Computed values

formula; space group; case; method; remark; result
InGaZnO4 quenched into the amorphous state at 270 K ps⁻¹; -; "O atom (bonded to 1 In, 1 Ga and 1 Zn; 3.41 Å from the defect) at interstitial H (charge -1; as a hydroxyl; nearest metals Ga at 2.4 Å, In at 2.5 Å, Zn at 2.6 Å, In at 2.7 Å and Zn at 2.7 Å)"; HSE06 on r²SCAN geometries; "such values missed their lab check; a learned potential made the glass; it may ionize in a larger cell; metals trap two of the electrons, and in HSE06 such forms are almost never as stable as charge +1; includes a lasting rearrangement of the glass; the sign means little, as η is near 1"; ¹⁷O quadrupole coupling constant (C_Q) -3.42 MHz
amorphous InGaZnO_x (In/Ga/Zn molar ratio 1/3/2); -; "O atom (neighbours Ga at 1.86 Å (which has 4 O), Ga at 1.91 Å (4 O), Zn at 1.98 Å (4 O), Ga at 2.29 Å (6 O); 3.93 Å from the defect) at interstitial H (charge -1; as H on metal; nearest metals In at 1.7 Å, Zn at 1.9 Å, Ga at 2.3 Å, Ga at 2.9 Å and In at 3.3 Å)"; r2SCAN; "not checked against measurements; a learned potential made the glass; usually not the lowest form at this charge; without the cell's charged background, about 0.2 eV higher per unit of positive charge; with the core hole its sign may differ"; "O 1s BE shift (initial state only) vs. mean O BE of the defect-free film -0.05 eV; initial-state oxygen 1s core-electron binding energy minus that of the same atom without the defect -0.83 eV"
cubic Y2O3; Ia-3, cubic; interstitial Mg atom (Mg_i); r2SCAN; "the spin is unsure; a lower state may be missing"; "unpaired-spin count for q = +2 0.0; unpaired-spin count for q = +1 1; unpaired-spin count for q = 0 2"
polar orthorhombic ZrO2 (space group Pca2_1) with 12.5% of the cations replaced by Lu and 12.5% by Nb; -; stress-free, one quasi-random Zr24Lu4Nb4O64 cell; r²SCAN+rVV10; -; "V per cation 33.90 Å3; mean polar shift of the anions from ideal fluorite positions 0.286 Å"
GaN(10-10) (initially clean) + 2.0 HF(ads) per nm²; -; 0.99 nm² cell; r²SCAN+rVV10; -; surface-modification-induced change in vacuum level relative to the electrostatic potential at the slab center 0.77 eV
[Si(C6H5O)(OH)3] species in an aqueous medium; -; "tetrahedral, singlet, ligand bound by 1 phenolic O; ligand, in any protonation state: phenolate"; ωB97M-V/SMD//B3LYP-D4 with 12 explicit outer waters; -; net intrinsic atomic orbital charge of the outer-sphere water molecules 0.13 e
transition state for diffusion of O into the Si-terminated MnP-type RhSi(011) surface; -; axes b < a < c, 1.3 O atoms/nm², between its most stable site up to 2.15 Å deep and that 2.15 to 4.3 Å deep; rev-vdW-DF2; -; "lower frequency of the two O modes orthogonal to the reaction coordinate in a rigid host 361 cm-1; wavenumber ν̃ of the higher of two localised O modes across the path in a static lattice 597 cm-1"
PH(ads) on Cu(111); -; -; rev-vdW-DF2; this method missed its lab check; formation energy relative to PH3(g) and H2(g) -0.60 eV
formation of Zn(OH)(OOH)(H2O)2 and Zn(OH)2(H2O)2 from H2O2 and Zn(OH)(OZn(OH)(H2O)2)(H2O)2 in aqueous solution; -; undissociated molecules at 1 mol/L in pure water, no explicit solvent; ωB97M-V/SMD//B3LYP-D4; checked against only a few measurements; "G(products) − G(reactants) at 25 °C 54.6 kJ mol⁻¹; electronic energy of reaction 77.5 kJ mol⁻¹"
added Al atom in a-Y2O3; -; charge +1, mean over cells; r2SCAN; "a learned potential made the glass; charge or spin leaves the guest in some cells"; "Bader charge of aluminum (Al) at the beginning of the diffusion hop 2.00 e; net spin moment at the start of migration 0 μ_B; closest-atom distance from Al at the starting site for migration 1.77 Å; strain energy of the amorphous host at the initial state of the hop 4.95 eV"
amorphous SiO2 with 4.1 Si-CH3 per nm²; -; "O atom (in C3H6O2; bonded to H and C; donating an H bond to O) of reacted EtCOOH (turned into C4H9O2 (with CH3 from the slab, on Si)), coverage 0.69 per nm²"; r²SCAN+rVV10; "one small patch, and a learned potential made the glass; other products may be lower"; "bond length d(O-H) 0.97 Å; bond length d(O-C) 1.41 Å; H···acceptor distance of the hydrogen bond donated to O 2.21 Å; height above the topmost non-hydrogen atom of the adsorbate-free surface 1.4 Å"
gas-phase reaction MoOBr3 → MoBr3 + O; -; -; a collision-limit estimate on ωB97M(2)//PBE0-D3(BJ); not checked against measurements; "maximum possible log10 k∞ at 200 °C, k∞ in s⁻¹ -51.5; maximum possible log10 k∞ at 300 °C, k∞ in s⁻¹ -39.6; maximum possible log10 k∞ at 400 °C, k∞ in s⁻¹ -31.2"
dissociation of adsorbed SiH2Cl into adsorbed SiHCl and H on Ni/Si-terminated NiSi(010) (b < a < c setting); -; -; r²SCAN+rVV10//rev-vdW-DF2; "the same calculation in rev-vdW-DF2 missed its lab check; the barrier may be too low, as DFT didn't follow the whole path"; activation energy (E_a) relative to the adsorbed reactant state 0.26 eV
the reaction MoCp2* → Mo(cyclo[CCHCHCHCH])(Cp)* + H* on Mo(110); -; -; rev-vdW-DF2; this method missed its lab check; activation energy (E_a) relative to the adsorbed reactant state 0.83 eV
cyclo[CH(SiI2)CHCHCHCH](ads) → Cp(ads) + SiI2(ads) on the mixed Ru/Si-terminated (110) surface of CsCl-structured RuSi; -; -; r²SCAN+rVV10//rev-vdW-DF2; the same calculation in rev-vdW-DF2 missed its lab check; activation energy (E_a) relative to the adsorbed reactant state 1.02 eV
gas-phase reaction Si2Cl6 + H2O → SiCl3(OH) + SiHCl3; -; -; ωB97M(2)//PBE0-D3(BJ); "not checked against measurements; the barrier from the reactants' complex may be much higher"; enthalpy of activation, ΔH‡, at T = 298 K for a single step, with separated reactants as the zero of enthalpy 154.0 kJ mol⁻¹
CH2CNH on the silicon-terminated IrSi(011) surface, Miller index referred to axes b < a < c; -; -; rev-vdW-DF2; -; "adsorption-induced change in zero-point energy 0.12 eV; net atoms-in-molecules (AIM) charge of the adsorbate -1.06 e; ΔWF on adsorption, 1.57 nm² per adsorbate -0.46 eV; ω_max of the adsorbate (harmonic) 3363 cm-1"
uncovered monoclinic WO3 (001); -; etch step CH3Cl(g) → CH3 (on 1 O) + Cl (on 1 W) (CH3Cl breaking its C-Cl bond), 1.08 nm² cell; transition-state theory on rev-vdW-DF2//r²SCAN+rVV10; not checked against measurements; "log10 of the rate of passing over the activation barrier in s⁻¹ per available site, gas reactant at 1 Torr, 25 °C -18.3; log10 of the rate of passing over the activation barrier in s⁻¹ per available site, gas reactant at 1 Torr, 250 °C -9.9; log10 of the rate of passing over the activation barrier in s⁻¹ per available site, gas reactant at 1 Torr, 600 °C -5.3; log10 k_ads→TS (s⁻¹) at 25 °C, adsorbed state as reactant -16.0; log10 k_ads→TS (s⁻¹) at 250 °C, adsorbed state as reactant -4.0; log10 k_ads→TS (s⁻¹) at 600 °C, adsorbed state as reactant 2.4"
gaseous Ba(OH)2; -; name: dihydroxobarium; binary-encounter-Bethe (BEB) theory on Hartree-Fock orbitals with an ωB97M-V threshold; "not checked against measurements; too low, as an outer core shell is left out"; "10 eV total electron ionisation (EI) cross-section 0.160 Å²; 12 eV total electron ionisation (EI) cross-section 0.889 Å²; 15 eV total electron ionisation (EI) cross-section 2.05 Å²; 20 eV total electron ionisation (EI) cross-section 3.88 Å²; 30 eV total electron ionisation (EI) cross-section 6.07 Å²; 50 eV total electron ionisation (EI) cross-section 7.82 Å²"
beta-Si3N4; P63/m, hexagonal; H-O pair (H_i–O_i), charge 0, spin 1/2, about C1 symmetry, nucleus: Si with 4 N at 1.72 to 1.76 Å, 2.82 Å from the atom with the most spin; r²SCAN on HSE06 geometries; this charge is never the stable one; spin density integrated over the atom's Voronoi cell 0.001 electrons
reaction Al(CH3)(Cp)* → Al(Cp)* + CH3* on Al-terminated Al3Ta(110); -; -; harmonic transition-state theory on RPBE//rev-vdW-DF2; -; "log10(k_1/s⁻¹), forward step, T = 200 °C 7.9; log10(k_1/s⁻¹), forward step, T = 300 °C 8.8; log10(k_1/s⁻¹), forward step, T = 400 °C 9.4; log10 of the reverse rate coefficient in s⁻¹ per surface site at 300 °C, for unit coverages of the reacting species 8.7"
amorphous InGaZnO_x (In/Ga/Zn molar ratio 1/2/1); -; "O atom (bonded to 2 In and 1 Ga; 3.09 Å from the defect) at interstitial H (charge +1; as a hydroxyl; nearest metals Ga at 2.4 Å, In at 2.6 Å, In at 2.7 Å, In at 2.9 Å and In at 3.0 Å)"; r2SCAN; "such values missed their lab check; a learned potential made the glass"; "¹⁷O quadrupole coupling constant (C_Q) 4.06 MHz; electric field gradient asymmetry parameter 0.85"
polar Pca2₁ phase of ZrO2 with 3.12 cat.% Te; -; stress-free, one quasi-random Zr31TeO64 cell; r²SCAN+rVV10; -; "average Born effective charge of Te 5.56 e; average Born effective charge of Zr 5.39 e; average Born effective charge of O -2.70 e"
the reaction Ir(acac)* + O* → Ir* + CH3C(O)2CHC(CH3)O* on Ir(211); -; acac: acetylacetonate; RPBE//rev-vdW-DF2; this method puts whole depositions too far uphill; reaction energy for separately adsorbed reactants and products 1.19 eV